Computed values

PBE0-D3(BJ)//ωB97X-D3(BJ) predicts that Rh(OH)2⁺ formation from gas-phase RhO(OH)2 (e⁻ + RhO(OH)2 → Rh(OH)2⁺ + O + 2e⁻) (remark: not checked against measurements; a ground state's spin is unsure) has a thermochemical threshold energy at 0 K of 12.92 eV.

PBEsol on r2SCAN+rVV10 geometries predicts that a freestanding (010)-oriented monoclinic HfO2 (P21/c) thin film with a thickness of 6 cation layers (after adsorption of 2 HCl per 26 Å² on each of the two surfaces) (remark: not checked against measurements; sensitive to the arrangement of H) has a magnitude of the difference between its faces' vacuum levels of 0.00 eV.

r2SCAN+rVV10 gives wurtzite GaN with Sc on 50% of the cation sites ((0001) film at 0% biaxial strain, one quasi-random Ga24Sc24N48 cell, uniform polarization reversal through the layered hexagonal structure) a volume per cation site (at the transition state) of 23.30 Å³, a c/a ratio (at the transition state) of 1.390 and a calculated band gap (at the transition state) of 1.77 eV.

LAK + Boltzmann transport with a constant relaxation time predicts that SrAg2Si2 in I4/mmm (structure optimized with r2SCAN) (remark: the same calculation in r2SCAN missed its lab check on Hall coefficients for a constant mean free path; a component's sign depends on the scattering that is assumed) has an ordinary weak-field Hall coefficient at 295 K (negative if electron-like) (field along a) of -0.877 ×10⁻¹⁰ m³/C, an ordinary weak-field Hall coefficient at 295 K (negative if electron-like) (field along c) of -0.291 ×10⁻¹⁰ m³/C and an ordinary weak-field Hall coefficient at 295 K (negative if electron-like) (averaged over directions) of -0.681 ×10⁻¹⁰ m³/C.

transition-state theory on r2SCAN on r2SCAN+rVV10 geometries predicts that one H2 molecule in amorphous AlN network (remark: not checked against measurements; a learned potential made the glass; for the intact gas, which may also react with the glass; may be too low, as a cell with no path isn't counted; uncertain by an order of magnitude or more; a real film may be far more permeable) has a log10 of the permeability in mol/(m s Pa) (dilute gas, 25 °C, median over 4 cells) of -88.8, a log10 of the permeability in mol/(m s Pa) (dilute gas, 200 °C, median over 4 cells) of -61.1 and a log10 of the permeability in mol/(m s Pa) (dilute gas, 400 °C, median over 4 cells) of -47.1.

LAK on r2SCAN geometries predicts that an O atom (bonded to 3 In and 1 Zn; 2.80 Å from the defect) at interstitial H (charge -1; as H on metal; nearest metals Zn at 1.7 Å, In at 2.0 Å, Zn at 2.7 Å, In at 2.8 Å and In at 3.2 Å) in amorphous In-Zn oxide (In:Zn = 2:1) (remark: such values missed their lab check; a learned potential made the glass; usually not the lowest form at this charge) has a quadrupole coupling C_Q of ¹⁷O of -1.89 MHz.

r2SCAN-D4/SMD//B3LYP-D4 gives the aqueous cleavage of the Si-Ge bond of Si(OSiH3)(GeH3)2-GeH3 (a cluster model of SiGe under its native oxide) by HF (3 additional explicit waters, etchant concentration 1 mol/L, associative mechanism, alternative to the lowest-energy path located) (remark: this method missed its lab check; ωB97M-V's barriers for Ge and SiGe are far above those from measured etch rates) a Gibbs energy barrier at 25 °C (largest rise from the reactants or any minimum reached first) of 83.3 kJ/mol.

r2SCAN+rVV10 gives atomic F on the bare rutile TiO2(110) surface (surface concentration 0.87E14 cm-2) (remark: a self-trapped state could be lower; the gap nearly closes, so it's sensitive to the cell and method) a net Bader charge on the adsorbate of -0.59 e, a vacuum level shift on adsorption of 0.56 eV and a magnitude of the adsorbate's Hirshfeld spin moment of 0.00 μB.